Calculated properties

Compound	Space group	Theory	Reflectivity at 450 nm [%]	Reflectivity at 550 nm [%]	Reflectivity at 633 nm [%]	Reflectivity at 650 nm [%]
cubic VCoIrAl	F4̄3m, No. 216	DFT (r2SCAN)	66	55	49	48